{"compound": "Ca1 Co2 P2", "space_group": "I4/mmm, #139", "system": "(100) face, 5.8 Å film", "method": "DFT-PBE", "DOS within ~0.2 eV of EF [states/eV per atom]": 0.501, "maximum atom-resolved spin moment [μ_B]": 0.000}
{"compound": "Li2 N2 Sn1", "space_group": "P-3m1, #164", "system": "(11-20) face, 8.1 Å film", "method": "hybrid DFT (HSE06)", "E_vac − E_CBM [eV]": 3.31}
{"compound": "S2 Tl1 Y1", "space_group": "R-3m, #166", "system": "yttrium-site tin, 14.3% Sn", "method": "DFT-PBEsol", "computed largest energy gap near the Fermi level [eV]": 1.002, "computed gap between the highest occupied and lowest unoccupied levels [eV]": 0.000}
{"compound": "Mg3Zn3TeSe5", "space_group": "P31m", "method": "PET-OMat-S+D3(BJ) (machine-learned potential)", "Hill-averaged shear modulus GH [GPa]": 18.44, "Young's modulus E in the Hill approximation [GPa]": 49.55, "highest Gamma-point phonon wavenumber of the calculated cell [1/cm]": 302.9, "ΔE_mix vs. P3m1 MgZnTe2 and P3m1 MgZnSe2 [meV atom⁻¹]": -11.64, "Poisson's ratio (Hill)": 0.343, "polycrystalline longitudinal elastic wave velocity vl [km s⁻¹]": 4.218}